DFT-PBEsol predicts that the band of the Si-Cl stretch of Cl bonded to Si (mixed with the motion of the slab's own bonds; one mode per cell) at the reacting site before the step Cl* + H* → HCl(g) (at two bonded surface atoms (Si-Cl and Ge-H)) on otherwise hydrogen-covered silicon (110) face (supercell cross-section 1.3 nm²) (remark: not checked against measurements; rough, from few k-points) has an IR band intensity per simulation cell (sum over both field directions parallel to the surface) of 67 km/mol.